Simulation summary

PbTh3O8 in P4/nbm, wavelength: 248, thickness: 2000, diameter: 80, bias: 5, gap: HSE06, bands: semilocal by a photodiode's simulation (drift-diffusion, with HSE06's gap and AMSET on r²SCAN's bands) → photodiode 3 dB bandwidth 1.77 GHz, quantum efficiency under 248 nm illumination 100 %, η × f_3dB 1.77 GHz, saturation photocurrent density 266.8 A/cm²
LaP in Pm-3m by HSE06 → calculated energy band gap 0.00 eV
Li3Cd2SiAs in P-4m2, gap: HSE06, wavelength: 365, period: 100, width: 30, height: 150 by Meep, on r²SCAN with the gap of HSE06 → extinction ratio of the wire grid at 365 nm 41.6 dB, transmission of the wire grid at 365 nm 62 %
Mg2ZnGa in I4/mcm by r²SCAN, from the optical spectrum → plasma frequency of the conduction electrons 5.96 eV